Computed values

When Cu_Mg in MgSnSb₂ [R3m] (14.3% Cu-doped) is calculated with r2SCAN, the lattice constant a is 4.586 Å, the lattice parameter c is 22.41 Å, the average nearest-neighbor distance at the 4-coordinate dopant site is 2.530 Å and the change in average atomic volume is -2.320 %. When V_Si[0] in SiGe₅ [I4̄m2] (Ge-rich environment, 30 atoms per supercell) is calculated with PET-OMat-S (machine-learned potential), the energy of formation is 2.46 eV. When a (1 1 0)-oriented surface of ordered Sc₀.₇₅In₀.₂₅N [P4/mmm] (11.4 Å slab) is calculated with r2SCAN+D3(BJ)-ATM, the theoretical minimum direct energy gap is 1.250 eV. When a (1 1 0)-oriented surface of IrCuAl₂ [Cmme] (10.8 Å slab) is calculated with SevenNet-l3i5 (machine-learned potential), the surface energy σ is 1.27 J/m². We ran PBE on the (100) surface of NbNiAl2 [I-4m2] (3.8 Å film) and found that its work function φ is 3.93 eV. When In₆P₂As₃Sb [Cm] is calculated with r2SCAN, the formation energy per atom is -0.34 eV/atom. When a substitutional vanadium impurity at the W site in ordered W₀.₅Mo₀.₅SeTe [P3m1] (substituted fraction x = 1/4) is calculated with PET-OMat-S (machine-learned potential) (remark: doubtful: it includes the strain energy of another functional's geometry), the substitution energy is -0.71 eV. When cubic Mg₂Sn is calculated with LDA (remark: doubtful), the near-Fermi-level density of states (DOS, window half-width ≈ 0.2 eV) is 0.083 states/eV per atom. We ran PBEsol on a (1 1 0)-oriented surface of beta-CoAl (8.0 Å slab) and found that its near-Fermi-level density of states (DOS, window half-width ≈ 0.2 eV) is 0.709 states/eV per atom. We ran PBE+D3(BJ) on a free-standing 2D crystal of NbSSe [R3m] (3L) and found that its energy of cleavage is 0.62 J/m². We ran r2SCAN+rVV10 on V_W[0] (6-fold site) in HfWN₂ [P3] (36-atom simulation cell) and found that its near-Fermi-level density of states (DOS, window half-width ≈ 0.4 eV) is 0.237 states/eV per atom. We ran PW91 on MoW₂Al [Imm2] (remark: doubtful: it includes the strain energy of another functional's geometry) and found that its formation energy referenced to the Immm phases of Mo₃Al and W₃Al is 5.613 meV atom⁻¹. We ran optB88-vdW on a (1 0 1)-oriented surface of Zr₂Ir [I4/mcm] (4.3 Å slab) and found that its work function φ is 3.23 eV. We ran PBE on WMoC [P2₁/c] and found that its near-Fermi-level density of states (DOS, window half-width ≈ 0.4 eV) is 0.516 states/eV per atom. We ran PBEsol on Co substituting for Ni (next to 4 Ni and 8 Zn) in Ni5AuZn6 [Pmmm] (1 in 10) and found that its near-Fermi-level density of states (DOS, window half-width ≈ 0.4 eV) is 0.403 states/eV per atom. When ordered Sb₂Se₀.₅Te₂.₅ [C2/m] is calculated with PBE0@PBE (remark: doubtful: the step to a band edge, which was taken from another method's bands, may not hold here), the theoretical band gap is 0.21 eV. We ran PBEsol on Si_Ni[0] (site 2 of 3) in PtNi₃Si₄ [Pm] (32-atom simulation cell) and found that its average outward movement of the atoms coordinating the defect site is 0.055 Å and its maximum atomic displacement in the host lattice is 0.156 Å. We ran SevenNet-l3i5 (machine-learned potential) on CoCu₂ [I4/mmm] and found that its bulk modulus B_0 is 188 GPa. We ran revPBE on V_O[0] (site 2 of 2) in ordered LiTa₀.₅Nb₀.₅O₃ [R3] (40-atom simulation cell, with respect to the elemental phases) (remark: doubtful: it includes the strain energy of another functional's geometry) and found that its energy of formation is 5.96 eV. When a (1 1 0)-oriented surface of ordered Zr₀.₅Ti₀.₅N [P4/mmm] (8.9 Å slab) is calculated with PBEsol, the near-Fermi-level density of states (DOS, window half-width ≈ 0.2 eV) is 0.477 states/eV per atom. When a (1 0 0)-oriented surface of W₂MoSi₆ [C2/m] (7.8 Å slab) is calculated with CHGNet 0.3.0 (machine-learned potential), the surface energy σ is 0.62 J/m². We ran RPBE on a (1 0 0)-oriented surface of HfSnS₄ [P2₁] (12.4 Å slab) and found that its E_vac − E_VBM is 6.34 eV. When a (1 0 0)-oriented surface of Ge₂Si [C2/m] (hydrogen-terminated film, 17.8 Å thick) is calculated with LDA, the E_vac − E_VBM is 4.31 eV. When a free-standing 2D crystal of AlN is calculated with r2SCAN, the E_vac − E_VBM is 5.56 eV.